Simulation summary

When layered rocksalt sodium indate (at the lattice parameters of CuInO₂) is calculated with DFT (PBEsol), the mean electron effective mass is 0.26 m_e.
When CaMg₂Bi₂ [P3̄m1, trigonal] is calculated with DFT (PBEsol), the mean electron effective mass is 0.04 m_e.
When ScAl2N3 [P3m1] (+2% uniaxial strain along [0001]) is calculated with DFT (PBE), the mean electron effective mass is 1.25 m_e.
When c-boron arsenide ((111) plane strained biaxially by -0.8%) is calculated with DFT (PBE), the mean electron effective mass is 0.30 m_e.
We ran DFT (PBE) on cristobalite-type boron phosphate [I4̄, tetragonal] ((100) plane strained biaxially by +3%) and found that its mean electron effective mass is 0.58 m_e.
We ran DFT (PBEsol) on ordered AlP₀.₅As₀.₅ [P3m1, trigonal] ((112̄0) plane strained biaxially by -2.4%) and found that its mean electron effective mass is 0.32 m_e.
When cristobalite-type boron arsenate (under 6 GPa pressure) is calculated with DFT (PBEsol), the mean electron effective mass is 0.63 m_e.
We ran DFT (PBEsol) on rocksalt lithium fluoride (under 12 GPa pressure) (remark: doubtful) and found that its mean electron effective mass is 1.00 m_e.
When wurtzite zinc selenide [P6₃mc, hexagonal] is calculated with DFT (PBEsol), the mean electron effective mass is 0.10 m_e. Experimentally, ZnSe (cubic, F-43m) has an electron mass of 0.16 m_e.
When Na3As-type sodium antimonide is calculated with r2SCAN meta-GGA, the mean electron effective mass is 0.12 m_e.
We ran DFT (PBEsol) on α-boron [R3̄m, rhombohedral] ((0001) plane strained biaxially by -3%) (remark: doubtful) and found that its mean electron effective mass is 1.02 m_e. Experimentally, unstrained B (β-rhombohedral, R-3m) has an electron mass of 4.5 m_e.
When B1 barium selenide (ε_[110] = -1%, uniaxial) is calculated with PBEsol+SOC (remark: doubtful), the mean electron effective mass is 0.38 m_e.
When ordered Mg₀.₅Hg₀.₅S [P4̄m2, tetragonal] is calculated with MS2, the mean electron effective mass is 0.18 m_e.
We ran r2SCAN meta-GGA on vacancy-ordered double perovskite Rb2SnCl6 [Fm-3m] and found that its mean electron effective mass is 0.52 m_e.
We ran DFT (PBEsol) on InGaAlP3 [P3m1] (+1.6% uniaxial strain along [0001]) and found that its mean electron effective mass is 0.11 m_e.
When rutile-type silica is calculated with DFT (PBE), the mean electron effective mass is 0.42 m_e. When SiO2 (amorphous) is measured, the electron mass is 0.5 m_e (film, tunnelling effective mass, thermally grown thin oxide, Fowler-Nordheim tunnelling).
We ran DFT (PBEsol) on lead metatantalate (PbTa₂O₆) [P3̄1m, trigonal] and found that its mean electron effective mass is 0.89 m_e.
We ran MS2 on CuAu-ordered Ga₀.₅Al₀.₅N [P4̄m2, tetragonal] and found that its mean electron effective mass is 0.24 m_e.
We ran DFT (PBEsol) on antifluorite rubidium selenide [Fm3̄m, cubic] (under 1 GPa pressure) and found that its mean electron effective mass is 0.31 m_e.
When moissanite-6H (silicon carbide) (ε_[0001] = -1.5%, uniaxial) is calculated with DFT (PBEsol), the mean electron effective mass is 0.43 m_e. In the lab, unstrained SiC (6H, P63mc) shows an electron mass of 0.69 m_e.
We ran DFT (PBEsol) on antifluorite sodium sulfide (under 2 GPa pressure) and found that its mean electron effective mass is 0.28 m_e.
We ran DFT (PBEsol) on BN [F-43m] (-1% biaxial strain in the (111) plane) and found that its mean electron effective mass is 0.38 m_e.
We ran DFT (PBE) on cubic lithium antimonide and found that its mean electron effective mass is 0.37 m_e.
When SnSiO4 [Cmmm] (on the lattice of SnGeO4) is calculated with DFT (PBEsol), the mean electron effective mass is 0.21 m_e.